DFT results

We ran r2SCAN+rVV10 on Ba6TeSe4 in Cmcm (at 300 K) and found that its median speed of heat-carrying phonons along the lowest-κ direction is 0.86 km s⁻¹ and its median lifetime of the phonons responsible for heat conduction along the hardest heat-flow direction is 15 ps.
When Ga2CaBa2P4 in C2/m (at 600 kelvin) is calculated with r2SCAN+rVV10, the median phonon group velocity (heat-carrying modes, κ_max direction) is 1.6 km s⁻¹ and the median lifetime of phonons carrying heat along the best-conducting direction is 4.0 ps.
When Zn2SrBaO2Te2 in P3m1 (at 300 kelvin) is calculated with r2SCAN meta-GGA, the median phonon group velocity (heat-carrying modes, κ_max direction) is 1.3 km s⁻¹ and the median lifetime of phonons carrying heat along the best-conducting direction is 12 ps.
We ran r2SCAN+rVV10 on YOCl in R-3m (at 600 K) and found that its median phonon group velocity (heat-carrying modes, κ_max direction) is 2.7 km s⁻¹ and its median lifetime of phonons carrying heat along the best-conducting direction is 6.3 ps.
We ran r2SCAN meta-GGA on CaAu2S4O16 in C2/m (at 600 kelvin) and found that its median speed of heat-carrying phonons along the lowest-κ direction is 1.4 km s⁻¹ and its median lifetime of the phonons responsible for heat conduction along the hardest heat-flow direction is 2.8 ps.
We ran r2SCAN meta-GGA on Mn2SrP2 in I4/mmm (at 300 kelvin) and found that its median phonon group velocity (heat-carrying modes, κ_max direction) is 1.9 km s⁻¹ and its median lifetime of phonons carrying heat along the best-conducting direction is 6.0 ps.
We ran r2SCAN+rVV10 on ThTe2I2 in C2/m (at 600 kelvin) and found that its median phonon group velocity (heat-carrying modes, κ_max direction) is 1.1 km s⁻¹ and its median lifetime of phonons carrying heat along the best-conducting direction is 8.9 ps.
When Al4Zr3C6 in R-3m (at 300 kelvin) is calculated with r2SCAN meta-GGA, the median phonon group velocity (heat-carrying modes, κ_max direction) is 2.9 km s⁻¹ and the median lifetime of phonons carrying heat along the best-conducting direction is 9.2 ps.
When alpha-NdB3O6 (at 600 kelvin) is calculated with r2SCAN meta-GGA, the median speed of heat-carrying phonons along the lowest-κ direction is 2.5 km s⁻¹ and the median lifetime of the phonons responsible for heat conduction along the hardest heat-flow direction is 2.6 ps.
When Ca2GeBr6 in P-31m (at 300 K) is calculated with r2SCAN+rVV10, the median speed of heat-carrying phonons along the lowest-κ direction is 0.96 km s⁻¹ and the median lifetime of the phonons responsible for heat conduction along the hardest heat-flow direction is 12 ps.
When Mg3BaGeN4 in Cm (at 300 kelvin) is calculated with r2SCAN meta-GGA, the median phonon group velocity (heat-carrying modes, κ_max direction) is 2.3 km s⁻¹ and the median lifetime of phonons carrying heat along the best-conducting direction is 5.9 ps.
When SrGeTeO6 in P312 (at 300 kelvin) is calculated with r2SCAN meta-GGA, the median speed of heat-carrying phonons along the lowest-κ direction is 1.9 km s⁻¹ and the median lifetime of the phonons responsible for heat conduction along the hardest heat-flow direction is 14 ps.
We ran r2SCAN+U+rVV10 on V3As2O9 in P4bm (at 300 K) and found that its median speed of heat-carrying phonons along the lowest-κ direction is 1.8 km s⁻¹ and its median lifetime of the phonons responsible for heat conduction along the hardest heat-flow direction is 7.4 ps.
When Sr3In2As4 in Pnnm (at 300 K) is calculated with r2SCAN+rVV10, the median phonon group velocity (heat-carrying modes, κ_max direction) is 1.8 km s⁻¹ and the median lifetime of phonons carrying heat along the best-conducting direction is 11 ps.
We ran r2SCAN meta-GGA on matlockite-type SmOCl (at 600 kelvin) and found that its median speed of heat-carrying phonons along the lowest-κ direction is 1.5 km s⁻¹ and its median lifetime of the phonons responsible for heat conduction along the hardest heat-flow direction is 4.1 ps.
We ran r2SCAN+rVV10 on Ac2SiI2 in R-3m (at 300 kelvin) and found that its median phonon group velocity (heat-carrying modes, κ_max direction) is 1.2 km s⁻¹ and its median lifetime of phonons carrying heat along the best-conducting direction is 24 ps.